DFT results

InGaZnO4 in a low-density amorphous state at 4.75 g/cm³, O atom (bonded to 2 In and 1 Ga at 1.82 to 2.18 Å), no defects, quench #7; LAK on r²SCAN geometries (remark: such values missed their lab check; a learned potential made the glass); ¹⁷O quadrupole coupling C_Q (eQV_zz/h) 3.94 MHz